When a (100)-oriented surface of palladium nickel germanide (PdNiGe) (P4/nmm) (9.0 Å film) is calculated with GGA-PBEsol, the mean distance to the nearest neighbour is 2.379 Å, the distance between the film's outermost nuclei is 7.270 Å and the shortest distance between two atoms is 2.323 Å. We ran GGA-PBEsol on a (001)-oriented surface of gallium niobium oxide (GaNbO4) (C2/m) (6.3 Å film) and found that its mean distance to the nearest neighbour is 1.884 Å, its distance between the film's outermost nuclei is 4.665 Å and its shortest distance between two atoms is 1.784 Å. We ran LDA on a (100)-oriented surface of titanium niobium oxide (TiNbO4) (Cmmm) (6.6 Å film) and found that its mean distance to the nearest neighbour is 1.872 Å, its distance between the film's outermost nuclei is 6.166 Å and its shortest distance between two atoms is 1.797 Å. When a (10-10)-oriented surface of Cu2Al3 intermetallic (P-3m1) (7.2 Å film) is calculated with GGA-PBE, the mean distance to the nearest neighbour is 2.494 Å, the distance between the film's outermost nuclei is 5.885 Å and the shortest distance between two atoms is 2.465 Å. We ran GGA-PBEsol on a (010)-oriented surface of Li2Ga2Se3S (Cm) (9.8 Å film) and found that its mean distance to the nearest neighbour is 2.354 Å, its distance between the film's outermost nuclei is 9.107 Å and its shortest distance between two atoms is 2.260 Å. When a (11-20)-oriented surface of RuIr intermetallic (P-6m2) (6.8 Å film) is calculated with GGA-PBE, the mean distance to the nearest neighbour is 2.602 Å, the distance between the film's outermost nuclei is 5.206 Å and the shortest distance between two atoms is 2.598 Å. We ran GGA-PBE on the (110) surface of Fe2CuNi (P4/mmm) (3.6 Å film) and found that its mean distance to the nearest neighbour is 2.420 Å, its distance between the film's outermost nuclei is 1.718 Å and its shortest distance between two atoms is 2.400 Å. We ran GGA-PBEsol on the (110) surface of LiAg2Ga (Fm-3m) (6.6 Å film) and found that its mean distance to the nearest neighbour is 2.660 Å, its distance between the film's outermost nuclei is 4.895 Å and its shortest distance between two atoms is 2.599 Å. When a (100)-oriented surface of Cd2Hg3Se2Te3 (Imm2) (6.8 Å film) is calculated with GGA-PBEsol, the mean distance to the nearest neighbour is 2.685 Å, the distance between the film's outermost nuclei is 4.990 Å and the shortest distance between two atoms is 2.612 Å. We ran GGA-PBE on a (010)-oriented surface of Sn2Ge2SeTe3 (Cm) (10.8 Å film) and found that its mean distance to the nearest neighbour is 2.765 Å, its distance between the film's outermost nuclei is 8.763 Å and its shortest distance between two atoms is 2.635 Å. We ran PBE+D3(BJ) on a sheet of Sb2SSeTe (R3m) (2 layers) and found that its mean distance to the nearest neighbour is 2.823 Å, its height between the outermost atoms is 16.51 Å and its mean spacing of the layers is 9.476 Å. We ran GGA-PBE on the (100) surface of FeCoB2 (Pmn21) (9.0 Å film) and found that its mean distance to the nearest neighbour is 1.940 Å, its distance between the film's outermost nuclei is 7.420 Å and its shortest distance between two atoms is 1.787 Å. We ran GGA-PBE on a (010)-oriented surface of SnGe2SeTe2 (P3m1) (6.3 Å film) and found that its mean distance to the nearest neighbour is 2.681 Å, its distance between the film's outermost nuclei is 4.276 Å and its shortest distance between two atoms is 2.357 Å. We ran GGA-PBEsol on a (10-11)-oriented surface of LaCu2 intermetallic (P6/mmm) (10.5 Å film) and found that its mean distance to the nearest neighbour is 2.608 Å, its distance between the film's outermost nuclei is 7.988 Å and its shortest distance between two atoms is 2.424 Å. We ran GGA-PBEsol on a (001)-oriented surface of iron antimonide (FeSb2) (Pnnm) (4.7 Å film) and found that its mean distance to the nearest neighbour is 2.413 Å, its distance between the film's outermost nuclei is 3.007 Å and its shortest distance between two atoms is 2.253 Å. When the (11-20) surface of Si2CGe (R3m) (5.2 Å film) is calculated with GGA-PBE, the mean distance to the nearest neighbour is 2.008 Å, the distance between the film's outermost nuclei is 4.777 Å and the shortest distance between two atoms is 1.811 Å.